Simulation summary

Crystal & System & Method & Remark & net Si GPC at 100 °C [atoms/nm²] & net Ti GPC at 100 °C [atoms/nm²] & net Si GPC at 300 °C [atoms/nm²] & net Ti GPC at 300 °C [atoms/nm²] \\
\hline
Si-terminated C49-TiSi$_2$(021) (axes a < c < b) under thermal ALD of TiSi$_2$ with Ti(CH$_3$CH(CH$_3$)O)4 and SiH$_3$N(CH$_3$)$_2$ pulses in that sequence & doses: 10 Pa for 2 s then 100 Pa for 10 s, with 5 s purges & a mean-field microkinetic model on r2SCAN+rVV10//rev-vdW-DF2 (worse than guessing on published processes) & this model missed its lab check; growth from the precursor alone may be false; the model has no sink for the precursor's carbon, so any that stays limits growth; no growth of TiSi2, with solid SiC favoured; that may be false, as this functional puts deposition too far uphill & 0.00 & 0.00 & 0.00 & 0.00 \\